| Formula | Symmetry | Theory | Remark | Result |
|---|---|---|---|---|
| film of La₂O₂Se(0001) [P3̄m1] on Ta₃N₅(023) [Cmcm] | - | r²SCAN+rVV10 with HSE06 band edges | - | valence offset (film less substrate) -0.103 eV; conduction offset (film less substrate) 0.923 eV |
| Cu₄PdCa | Cmmm, no. 65 | r2SCAN | - | bulk modulus 112 GPa |
| NdHg(100) [Pm3̄m]/Cu₂CdSiTe₄(001) [I4̄2m] | - | r²SCAN+rVV10 | - | shortest distance across 2.85 Å; interface dipole -1.28 eV |
| P63/mmc Ti2AlN(0001) on P63mc BeO(10-10) | - | r²SCAN+rVV10 | - | shortest distance across 2.13 Å; interface dipole 1.54 eV |
| WSi₂(001) [I4/mmm] contact to SrSi₆N₈(100) [Imm2] | - | r²SCAN+rVV10 with HSE06 band edges | this method failed a lab check: a barrier's change between two metals on one substrate | electron barrier 1.53 eV; hole barrier 2.92 eV |
| amorphous SiO₂/HfO₂ stack with an oxide layer whose cations are 50% barium and 50% cesium | - | r2SCAN | a learned potential made the glass | added thickness 3.54 Å; energy per cation from its crystalline oxide -1.50 eV |
| single-layer ZrS₃/PtTe₂ | - | r²SCAN+rVV10 with HSE06 band edges | this method failed a lab check: a barrier's change between two contacts, against spectra | electron barrier 0.144 eV; hole barrier 1.88 eV |
| Bi on an InP(001) substrate | - | r2SCAN | - | interface energy 0.568 J/m² |